Q: What does PBEsol give for alpha-beryllium sulfate (biaxially strained by -2.4% in the (001) plane)?
A: The bulk modulus is 36 GPa.

Task: estimate the PBEsol result for LiPdGa<sub>2</sub> in Fm-3m.
Answer: bulk modulus 99 GPa

As measured, unstrained GaSb (F-43m) has a bulk modulus of 56.4 GPa (single crystal, 298 K, from single-crystal elastic constants).
Q: What does PBEsol give for zinc-blende gallium antimonide (biaxially strained by -1% in the (110) plane)?
A: The bulk modulus is 55 GPa.

Q: What does PET-OMAD-S (machine-learned potential) give for marcasite ruthenium diphosphide?
A: The bulk modulus is 182 GPa.

Task: estimate the PET-OMAD-S (machine-learned potential) result for Rh<sub>2</sub>CuAl in P4/mmm.
Answer: bulk modulus 200 GPa

Q: What does PET-OMAD-S (machine-learned potential) give for Mg<sub>3</sub>ZnS<sub>4</sub> in P-43m?
A: The bulk modulus is 60 GPa.

Experimentally, C (P63/mmc) has a bulk modulus of 33 GPa (graphite, 298 K).
Q: What does rev-vdW-DF2 give for graphite (carbon) in P6<sub>3</sub>/mmc?
A: The bulk modulus is 160 GPa.

When PbTiO3 (P4mm) at ambient pressure is measured, the bulk modulus is 81.56 GPa.
Task: estimate the PBEsol result for PbTiO<sub>3</sub> (lead titanate) in P4mm (at 8 GPa).
Answer: bulk modulus 182 GPa

Task: estimate the LDA result for NbSiC2 in P-4m2.
Answer: bulk modulus 206 GPa

Q: What does PBEsol give for ScAu in Pm-3m?
A: The bulk modulus is 117 GPa.

In the lab, MgS (Fm-3m) shows a bulk modulus of 78.9 GPa.
Task: estimate the PBEsol result for rock-salt magnesium sulfide in Fm-3m.
Answer: bulk modulus 78 GPa

Task: estimate the PBEsol result for Li<sub>2</sub>MgZnAs<sub>2</sub> in P-4m2.
Answer: bulk modulus 54 GPa